First-principles data

adsorbed ZrI3 on the Al-terminated ZrAl3(110) slab in the D0₂₃ structure by r²SCAN+rVV10//rev-vdW-DF2 (remark: the same calculation in rev-vdW-DF2 missed its lab check) => E_ads (negative if bound) -3.41 eV, formation energy E_f with respect to solid zirconium and gaseous HI and H2 -6.19 eV
CoCp2 adsorbed on GaN(0001), with OH on three in four of the top Ga atoms and H2O on the rest, 0.95 intact molecules per nm² by RPBE-D3//r²SCAN+rVV10 (remark: not checked against measurements; the gap nearly closes, so it's sensitive to the cell and method; the slab has an unscreened polarization field; the surface is metastable, as it has a lower form) => adsorption energy E_ads (negative = exothermic) -0.66 eV
RuF5 adsorbed on Ru/Si-terminated CsCl-type RuSi(110) precovered with 16.5 Ru per nm², 0.97 nm² cell by optB88-vdW//rev-vdW-DF2 (remark: the same calculation in rev-vdW-DF2 missed its lab check on clean surfaces; the program warned about an electronic state; it may split as it lands) => E_ads (negative if bound) -5.42 eV
CF2 on the hydroxylated (001) facet of monoclinic-phase ZrO2 bearing 7.5 bridging OH nm⁻², 0.93 intact molecules per nm² by RPBE-D3//r²SCAN+rVV10 (remark: not checked against measurements; at best metastable, as a reacted form is lower in r2SCAN+rVV10) => adsorption energy E_ads (negative = exothermic) -0.93 eV
AlCl3 adsorbed on Al/Co-terminated CoAl(110) precovered with 6.6 CO per nm², 0.91 nm² cell by RPBE//rev-vdW-DF2 (remark: the same calculation in rev-vdW-DF2 missed its lab check on clean surfaces; the layer rearranges into a higher form than its reference, and a lower one may exist) => E_ads (negative if bound) 0.42 eV
HI adsorbed on Si-terminated tetragonal WSi2(112) precovered with 4.8 Cl per nm², 1.24 nm² cell by r²SCAN+rVV10//rev-vdW-DF2 (remark: the same calculation in rev-vdW-DF2 missed its lab check on clean surfaces) => E_ads (negative if bound) -0.18 eV
SiMe3Cl adsorbed on bare tetragonal SrTiO3(001), TiO2-ended, 0.83 intact molecules per nm² by HSE06-D3//r²SCAN+rVV10 (remark: not checked against measurements; the real surface's reconstruction is left out; at best metastable, as a reacted form is lower in r2SCAN+rVV10) => adsorption energy E_ads (negative = exothermic) -1.01 eV
HCOOH on an initially clean (100) surface of Si0.5Ge0.5 with tilted (buckled) dimers in a p(2×2) arrangement, 0.82 intact molecules per nm² by RPBE-D3//r²SCAN+rVV10 (remark: the same calculation in r2SCAN+rVV10 missed its lab check; one random arrangement of the alloy) => adsorption energy E_ads (negative = exothermic) -0.76 eV
atomic fluorine adsorbed on the Si-terminated (10-12) surface of NbSi2 with 5.2 preadsorbed chlorine atoms per nm², supercell area of 1.53 nm² by optB88-vdW//rev-vdW-DF2 (remark: the same calculation in rev-vdW-DF2 missed its lab check on clean surfaces) => E_ads (negative if bound) -5.27 eV, E_ads − E_ads(clean surface), positive if weaker -0.13 eV
MgCp2 adsorbed on a free monolayer of WS2, 0.72 intact molecules per nm² by HSE06-D3//r²SCAN+rVV10 (remark: not checked against measurements) => adsorption energy E_ads (negative = exothermic) -0.69 eV
chd adsorbed on Mo(110) precovered with 2.3 acac per nm², 1.75 nm² cell, acac: acetylacetonate, chd: 1,3-cyclohexadiene by r²SCAN+rVV10//rev-vdW-DF2 (remark: the same calculation in rev-vdW-DF2 missed its lab check on clean surfaces; the layer has a lower arrangement that the search missed) => E_ads (negative if bound) -1.95 eV
Si(OEt)4 adsorbed on hydroxylated rutile SnO2(110), with 4.7 terminal OH and 4.7 bridging OH per nm², 0.78 intact molecules per nm² by RPBE-D3//r²SCAN+rVV10 (remark: not checked against measurements; depends on the slab's thickness) => adsorption energy E_ads (negative = exothermic) -0.83 eV
WF6 adsorbed on graphite(0001), 0.77 intact molecules per nm² by rev-vdW-DF2//r²SCAN+rVV10 (remark: not checked against measurements) => adsorption energy E_ads (negative = exothermic) -0.35 eV
SiH4 adsorbed on Si-terminated C54-TiSi2(111) precovered with 3.9 (Cp) per nm², supercell area of 1.82 nm² by r²SCAN+rVV10//rev-vdW-DF2 (remark: the same calculation in rev-vdW-DF2 missed its lab check on clean surfaces; the layer has a lower arrangement that the search missed) => E_ads (negative if bound) -0.26 eV
CHF3 adsorbed on fluorinated anatase TiO2(101), with 5.2 terminal F and 5.2 bridging F per nm², 0.86 intact molecules per nm² by rev-vdW-DF2//r²SCAN+rVV10 (remark: not checked against measurements) => adsorption energy E_ads (negative = exothermic) -0.17 eV
atomic F adsorbate on Si-terminated tetragonal MoSi2(112) with a preadsorbed F density of 16.9 per nm², supercell area of 1.24 nm² by optB88-vdW//rev-vdW-DF2 (remark: the same calculation in rev-vdW-DF2 missed its lab check on clean surfaces; the surface itself rearranges; the layer has a lower arrangement that the search missed; may include a further rebuilding of the surface) => E_ads (negative if bound) -4.61 eV, E_ads − E_ads(clean surface), positive if weaker 0.99 eV
AlI3 adsorbed on the Al/Rh-terminated (110) surface of RhAl precovered with Al at 15.8 nm⁻², supercell area of 1.01 nm² by RPBE//rev-vdW-DF2 (remark: the same calculation in rev-vdW-DF2 missed its lab check on clean surfaces; the surface itself rearranges) => E_ads (negative if bound) -1.35 eV
Al(acac)(CH3)2 adsorbed on Al/Cu-terminated η2-CuAl(001) (axes b < c < a), acac: acetylacetonate by RPBE//rev-vdW-DF2 (remark: the same calculation in rev-vdW-DF2 missed its lab check) => E_ads (negative if bound) -0.32 eV, ΔE_form (ref. Al(s), CH4(g), H2O(g), H2(g)) 5.47 eV
AlI3 adsorbed on Al/Sc-terminated Al3Sc(111) precovered with 7.7 Br per nm², 1.16 nm² cell by optB88-vdW//rev-vdW-DF2 (remark: the same calculation in rev-vdW-DF2 missed its lab check on clean surfaces) => E_ads (negative if bound) -0.85 eV
adsorbed SiF4 on fluorinated bixbyite-phase In2O3(111) with a bridging F density of 3.4 nm⁻², 0.56 intact molecules per nm² by HSE06-D3//r²SCAN+rVV10 (remark: not checked against measurements; a bond of the surface opens) => adsorption energy E_ads (negative = exothermic) -1.05 eV
HBr on an AlN(10-10) slab terminated by one OH per top Al atom and one H per top N atom, 1.08 intact molecules per nm² by ωB97M-V//r²SCAN+rVV10 (remark: not checked against measurements; the surface is metastable, as it has a lower form; at best metastable, as a reacted form is lower in r2SCAN+rVV10) => adsorption energy E_ads (negative = exothermic) -0.27 eV
Si(OEt)4 adsorbed on amorphous HfO2 with 6.7 F per nm², 0.84 intact molecules per nm² by ωB97M-V//r²SCAN+rVV10 (remark: not checked against measurements; one small patch, and a learned potential made the glass; the surface is metastable, as it has a lower form) => adsorption energy E_ads (negative = exothermic) -2.52 eV
SiMe3Cl adsorbed on hydroxylated MgO(111), with 13.1 bridging OH per nm², coverage 1.09 per nm², intact by r²SCAN+rVV10 (remark: not checked against measurements) => adsorption energy E_ads (negative = exothermic) -0.48 eV
Al(CH3)3 adsorbate on the IrAl(110) slab with mixed Al–Ir termination and a pre-existing adlayer of 7.8 CH3 units per nm², supercell area of 1.02 nm² by optB88-vdW//rev-vdW-DF2 (remark: the same calculation in rev-vdW-DF2 missed its lab check on clean surfaces; an adsorbed state may be short-lived) => E_ads (negative if bound) -0.64 eV
CO/TiC(100), clean surface, 0.82 intact molecules per nm² by rev-vdW-DF2 (remark: the same calculation in r2SCAN+rVV10 missed its lab check) => adsorption energy E_ads (negative = exothermic) -1.49 eV
F adatom on Al/Ru-terminated RuAl(110) by rev-vdW-DF2 (remark: this method missed its lab check) => E_ads (negative if bound) -4.77 eV, formation energy (reference species: HF(g), H2(g)) -0.88 eV
Ni(Me-amd)2 adsorbed on Al/Ni-terminated NiAl(110) precovered with 5.5 C2H5 per nm², 1.64 nm² cell, Me-amd: N,N'-dimethylacetamidinate by optB88-vdW//rev-vdW-DF2 (remark: the same calculation in rev-vdW-DF2 missed its lab check on clean surfaces; the layer rearranges into a lower form than its reference) => E_ads (negative if bound) -1.10 eV
SiCl4 adsorbed on Si-terminated PtSi(011) (axes b < a < c) precovered with 3.8 CH3 per nm², supercell area of 1.58 nm² by RPBE//rev-vdW-DF2 (remark: the same calculation in rev-vdW-DF2 missed its lab check on clean surfaces) => E_ads (negative if bound) 0.32 eV, E_ads − E_ads(clean surface), positive if weaker 0.07 eV
SiH2Cl2 adsorbed on Co/Si-terminated CoSi(100) precovered with 1.3 iPr-amd per nm², 1.56 nm² cell, iPr-amd: N,N'-diisopropylacetamidinate by optB88-vdW//rev-vdW-DF2 (remark: the same calculation in rev-vdW-DF2 missed its lab check on clean surfaces; it may split as it lands) => E_ads (negative if bound) -1.77 eV
SiHCl3 adsorbed on Si-terminated IrSi(011) (axes b < a < c) precovered with 19.1 Ir per nm², 1.57 nm² cell by r²SCAN+rVV10//rev-vdW-DF2 (remark: the same calculation in rev-vdW-DF2 missed its lab check on clean surfaces; the surface itself rearranges; it may split as it lands) => E_ads (negative if bound) -0.87 eV
SiH2I2 adsorbed on bare Al(111), coverage 0.91 per nm², intact by rev-vdW-DF2 (remark: the same calculation in r2SCAN+rVV10 missed its lab check) => adsorption energy E_ads (negative = exothermic) -1.55 eV
O2/ZrN(100), clean surface, 0.73 intact molecules per nm² by r²SCAN+rVV10 (remark: this method missed its lab check; the program warned about an electronic state) => adsorption energy E_ads (negative = exothermic) -4.10 eV